DFT results

According to ωB97M-V/SMD//B3LYP-D4, the aqueous cleavage of the Ti-O bond of Ti(OH)3-OSi(OH)3 (a cluster model of a silicate of Ti) by water (pure-water hydrolysis, 3 explicit water molecules added) (remark: this method missed its lab check; the change with temperature is unreliable; the metal has fewer neighbors than in many solids, so may react far more easily than its film; the metal may hold too few waters; ωB97M-V's barriers on metals are below measured ones; forms with a further bridge, which can be much lower, were left out) has a Gibbs free energy of activation ΔG‡ at 80 °C for the greatest climb from the reactants or any previously reached minimum of 41.2 kJ/mol, a log₁₀(k$_{TST}$/s⁻¹) per bond (pure H₂O, 80 °C) of 6.8, a Gibbs free energy of activation ΔG‡ at 160 °C for the greatest climb from the reactants or any previously reached minimum of 56.7 kJ/mol and a log₁₀(k$_{TST}$/s⁻¹) per bond (pure H₂O, 160 °C) of 6.1.